First-principles data

Sc-Mo compound Sc5Mo2 in C2/m by DFT-r2SCAN => maximum local moment m_max 0.88 μ_B, magnetization 0.00 T, absolute value of the spin polarization at EF 0.00 %, energy advantage of parallel spin alignment over the best alternative arrangement -8 meV per magnetic atom
Ca-In-Bi compound CaIn2Bi in P4/mmm by r2SCAN+rVV10 => formation energy -0.46 eV per atom
Ca4MnO5 (calcium manganese oxide) in C2/m by DFT-r2SCAN => mean atomic volume 13.2 Å³/atom
Al2GeTe in I-42d by DFT-HSE06 => calculated bandgap energy 1.63 eV
LiCa2CuN2 (lithium calcium copper nitride) in P4_2/mnm by r2SCAN+rVV10 with the gap of HSE06, with independent particles => k (film, λ = 193 nm) 1.50, refractive index n of the film at 193 nm 1.63
Cd2Nb2O7 in Fd-3m by HSEsol => magnetization M 0.00 μB per atom
Zr2Ti3Si4 (zirconium titanium silicide) in P2_1/c by DFT-r2SCAN => modulus of rigidity 109 GPa, modulus of elasticity in tension 263 GPa
K2Hg3Ge2Se8 in Aea2 by DFT-r2SCAN => compression modulus 17 GPa
CuMg2AlSe4 (copper magnesium aluminum selenide) in I-4, temperature: 300 by r2SCAN+rVV10 => lattice contribution to the c-axis thermal conductivity at room temperature from Boltzmann transport theory at the r2SCAN level 6.09 W/m·K, gain in phonon thermal conductivity at room temperature on removing isotope scattering (r2SCAN with a dispersion correction) 1.8 %
CeTh3O8 (cerium thorium oxide) in R-3m by DFT-r2SCAN => formation energy -4.07 eV per atom
CaGeF6 in Fm-3m by DFT-r2SCAN => magnetization M 0.00 μB per atom
CaPdAlSi2 (calcium palladium aluminum silicide) in I-4m2, (1 1 2) surface plane by DFT-r2SCAN => surface formation energy 1.08 J/m2
Cu2BeGeSe4 in I-42m by r2SCAN with independent particles and HSE06's gap, where absorption reaches 1 per μm (remark: by direct transitions alone, 0.05 eV above the indirect gap) => E(α = 1 μm⁻¹) 0.88 eV
Zn2W3O8 (zinc tungsten oxide) in P6_3mc by r2SCAN+U => mean atomic volume 11.1 Å³/atom
RhPb2 in I4/mcm, (100) surface by DFT-r2SCAN => work function 3.87 eV
TaNi9Sb2 (tantalum nickel antimonide) in P4/mmm by DFT-r2SCAN => compression modulus 198 GPa
Ca2Ti3O8 in C2/m, temperature: 300, mass of: Ti, mass: 118.7 by Boltzmann equation in PET-MAD, on a structure that the potential relaxed and DFT didn't, with Ti's mass set to 118.7 => relative coherence contribution to the lattice thermal conductivity at room temperature (BTE, machine-learned potential, mass of one element modified) 20.49 %, 4ph share of the total scattering rate of heat-carrying phonons at room temperature (phonon BTE with an ML potential, mass substitution on one element) 16.6 %, Λ50 at room temperature (phonon BTE, MLIP, mass of one element changed) 10.2 nm, κL along a at room temperature (MLIP + BTE, one element's mass changed) 2.41 W/m·K, lattice thermal conductivity along the b axis at room temperature from the Boltzmann transport equation using a machine-learning potential with the atomic mass of one element changed 3.44 W/m·K, c-axis lattice thermal conductivity κl at room temperature from Boltzmann transport with a machine-learning force field (MLFF) and a modified mass for one atomic species 3.64 W/m·K
InGeS3 in R-3 by r2SCAN+rVV10 => mean atomic volume 22.3 Å³/atom
BaAg6Ge2 in P4/mmm by r2SCAN+rVV10 => transport spin polarisation Pt (negative for minority spin) 0.00 %, r.m.s. velocity on the Fermi surface 8.39 10⁵ m/s, smallest unscreened plasma frequency for any polarisation direction 4.97 eV, product of bulk resistivity and electron mean free path 16.5 10⁻¹⁶ Ω m², ρλ along the best axis 16.2 10⁻¹⁶ Ω m², ρ0λ along the worst transport axis 16.7 10⁻¹⁶ Ω m²
Ti5Se4 (titanium selenide) in I4/m by DFT-r2SCAN (remark: the magnetic order is undecided) => maximum local moment m_max 0.64 μ_B, magnetization 0.00 T, absolute value of the spin polarization at EF 0.00 %, energy advantage of parallel spin alignment over the best alternative arrangement -4 meV per magnetic atom
CuGeAsSe in Pca2_1 by r2SCAN+rVV10 => formation energy -0.17 eV per atom
(1 0 0)-oriented Ag2CdGeTe2Se2 surface in C2 by r2SCAN+rVV10 => IP 5.10 eV
triclinic nickel(II) metavanadate by Boltzmann equation in the hybrid HSE06 => relative coherence contribution to the lattice thermal conductivity at room temperature (BTE, HSE06) 12.77 %, mean fractional phonon linewidth ⟨Γ/ω⟩ at room temperature from HSE06 2.0 %
Sm(OH)2Br in P2_1/m by HSE06+D3 (remark: 4f levels left out) => calculated Eg^dir 5.37 eV